silver tetrathiotungstate (Ag2WS4) (space group P-42m) by r2SCAN+rVV10 → calculated layer band gap 1.63 eV, calculated layer least direct gap 1.84 eV, calculated layer band gap with spin-orbit coupling 1.60 eV
manganese disulphide (MnS2) (space group P-3m1) by DFT-HSE06 → calculated layer band gap 0.96 eV
Ga2S3 (space group Cmc21) by DFT-HSE06 → calculated layer band gap 2.91 eV
nickel hexafluoroantimonate (NiSb2F12) (space group P-1) by r2SCAN+U+rVV10 → calculated layer band gap 5.10 eV, calculated layer least direct gap 5.13 eV, calculated layer band gap with spin-orbit coupling 5.09 eV
MgHfSe3 (space group Cmc21) by DFT-HSE06 → calculated layer band gap 2.15 eV
Sn2BaO3 (space group Pca21) by DFT-HSE06 → calculated layer band gap 2.84 eV
hafnium chloronitride (HfNCl) (space group R-3m) by DFT-HSE06 → calculated layer band gap 3.40 eV
HfNiCl6 (space group P-31c) by DFT-HSE06 → calculated layer band gap 4.58 eV
molybdic anhydride (MoO3) (space group P21/m) by DFT-HSE06 → calculated layer band gap 3.15 eV
AsP (space group P21/m) by DFT-HSE06 → calculated layer band gap 2.16 eV
Pd(SO4)2·2H2O (space group P21/c) by r2SCAN+rVV10 → calculated layer band gap 1.70 eV, calculated layer least direct gap 1.75 eV
SnAu2CaSe4 (space group I222) by DFT-HSE06 → calculated layer band gap 3.16 eV
ZrRb2Br8 (space group C2/m) by DFT-HSE06 → calculated layer band gap 3.09 eV
CrSeS (space group P21/m) by r2SCAN+rVV10 → calculated layer band gap 0.00 eV
FeC6N2H4Br2 (space group Pmc21) by DFT-HSE06 → calculated layer band gap 1.89 eV
YAsS4 (space group P-1) by DFT-HSE06 → calculated layer band gap 2.80 eV
HfS2I2 (space group C2/m) by r2SCAN+rVV10 → calculated layer band gap 2.02 eV, calculated layer band gap with spin-orbit coupling 1.94 eV
zirconium triselenide (ZrSe3) (space group Cmcm) by r2SCAN+rVV10 → calculated layer band gap 0.85 eV, calculated layer least direct gap 1.01 eV
ThSO7Te (space group P21/c) by DFT-HSE06 → calculated layer band gap 5.49 eV
titanium(III) bromide (TiBr3) (space group P-1) by DFT-HSE06 → calculated layer band gap 2.47 eV
VAgP2Se6 (space group P1) by r2SCAN+rVV10 → calculated layer band gap 0.70 eV, calculated layer least direct gap within one spin 0.70 eV
V2O2BrCl (space group Pmm2) by r2SCAN+U+rVV10 → calculated layer band gap 1.45 eV, calculated layer least direct gap 1.57 eV
plumbous iodide (PbI2) (space group P63mc) by DFT-HSE06 → calculated layer band gap 3.30 eV
C2H6ClCuSe (space group P21/c) by DFT-HSE06 → calculated layer band gap 4.10 eV
HgC4N2H4Cl2 (space group C2/m) by DFT-HSE06 → calculated layer band gap 3.61 eV
PdFeBr6 (space group C2/m) by DFT-HSE06 → calculated layer band gap 1.01 eV
Ni(C2H8N2)(C2O4) (space group C2/m) by DFT-HSE06 → calculated layer band gap 4.48 eV
TiOS (space group P21/m) by DFT-HSE06 → calculated layer band gap 1.59 eV
AlGaSeS (space group P3m1) by r2SCAN+rVV10 → calculated layer band gap 2.39 eV, calculated layer least direct gap 3.07 eV
MgBi2Te4 (space group R-3m) by DFT-HSE06 → calculated layer band gap 1.61 eV
BiBrCl4 (space group C2/c) by DFT-HSE06 → calculated layer band gap 3.61 eV
PuMgBr4 (space group P2/m) by r2SCAN+rVV10 → calculated layer band gap 0.34 eV, calculated layer band gap with spin-orbit coupling 0.06 eV